DFT results

Crystal & Space group & Theory & Result \\
\hline
IrSi3P2 & #1 & r2SCAN & hole eff. mass (25° from bc-plane normal) 0.44 mₑ; hole mass 8° off [10−1] 0.65 mₑ; hole mass mh at 2° off the b-axis 0.78 mₑ \\
Bi4Se5S & #12 & r2SCAN+rVV10 & hole eff. mass (b direction) 0.49 mₑ; hole effective mass at 4 degrees from the crystallographic c direction 0.79 mₑ; hole eff. mass (4° from bc-plane normal) 2.4 mₑ \\
PdSBrCl & #2 & r2SCAN+rVV10 & hole mass 10° off [11−1] 1.1 mₑ; hole mass mh at 20° off the b-axis 5.7 mₑ; mh* (27° from a) 9.6 mₑ \\
Ba4H4ICl3 & #99 & r2SCAN+rVV10 & mh (∥ ab) 6.2 mₑ; mh* along c 0.91 mₑ \\